Simulation summary

When vacancy-mediated Zr diffusion in Ni3Si (Pm-3m, no. 221) (substitutional on the Ni site, paired with V_Ni) is calculated with DFT (r2SCAN), the Bader charge of Zr (at the transition state) is 1.52 e, the magnetic moment of Zr (at the transition state) is 0 μB, the relaxation volume (at the transition state) is 12.0 Å³, the shortest Zr-Ni distance (at the transition state) is 2.50 Å and the shortest Zr-Si distance (at the transition state) is 2.63 Å. We ran r2SCAN on r2SCAN+rVV10 geometries on a Zr atom (in C9H17N2Zr; bonded to 2 N and 5 C, and to O of the surface) of the adsorbed product of the step O-H* + ZrCp(NMe2)3 → O-Zr(C5H5)(NMe2)2* + HNMe2 on Ge(100)-(2×1), with one OH and one H on each dimer, and every OH on the same side of the row (coverage 0.78 per nm²) (remark: the product may have lower forms) and found that its Bader charge of Zr (ground state) is 2.34 e, its Bader charge of Zr (with the core hole, counting its charge) is 2.24 e and its adsorbate's gain of Bader electrons with the core hole (which overstates the charge transfer) is 0.29. When substitutional zirconium on an niobium site in a-Ni60Nb40 (mean across local environments, one per site) is calculated with DFT (r2SCAN) (remark: a learned potential made the glass), the Bader charge of Zr is 1.40 e, the Bader volume of Zr is 13.8 Å³, the magnetic moment of Zr is 0 μB and the distance from Zr to its nearest atom is 2.62 Å. We ran DFT (r2SCAN) on vacancy-mediated Zr diffusion in Al3Ru2 (I4/mmm, no. 139) (substitutional on the Al site, paired with V_Al) and found that its Bader charge of Zr (at the transition state) is 1.35 e, its magnetic moment of Zr (at the transition state) is 0 μB, its relaxation volume (at the transition state) is 3.6 Å³, its shortest Zr-Ru distance (at the transition state) is 2.58 Å and its shortest Zr-Al distance (at the transition state) is 2.72 Å. When a Zr atom (in Cl3Zr; bonded to 3 Cl, and to Si of the surface) of the adsorbed product of the step Si-H* + ZrCl4 → Si-ZrCl3* + HCl on Si0.5Ge0.5(100)-(2×1) with the dangling bond of every dimer atom saturated by one H (surface coverage 0.82 nm⁻²) is calculated with r2SCAN on r2SCAN+rVV10 geometries (remark: one random arrangement of the alloy; the product may have lower forms; less sure, as electrons probably drifted into a level that the hole pulls down), the Bader charge of Zr (with the core hole, counting its charge) is 1.80 e and the adsorbate's gain of Bader electrons with the core hole (which overstates the charge transfer) is 0.79. We ran DFT (r2SCAN) on Ir on Zr's site in monoclinic ZrO2 (P21/c) (charge -3, atom: Zr with 7 O at 2.09 to 2.29 Å and 1 Ir at 2.68 Å, 2.7 Å from the defect) and found that its Bader charge of Zr (ground state) is 2.54 e and its change in the Bader charge of Zr (from the perfect crystal) is -0.12 e. We ran DFT (r2SCAN) on substitutional zirconium on an molybdenum site in a-MoN (mean across local environments, one per site) (remark: a learned potential made the glass) and found that its Bader charge of Zr is 1.95 e, its Bader volume of Zr is 11.3 Å³, its magnetic moment of Zr is 0 μB and its distance from Zr to its nearest atom is 2.12 Å. When Zr dissolved interstitially in a-SiCN:H with 39% H (q = 0 e, averaged over the simulation cells) is calculated with DFT (r2SCAN) (remark: the glass is a bond-switching model), the Bader charge of Zr (at the transition state of migration) is 2.08 e, the net spin moment (at the transition state of migration) is 0.0 μB, the distance from Zr to its nearest atom (at the transition state of migration) is 1.84 Å and the strain energy of the glass (at the transition state of migration) is 11.34 eV.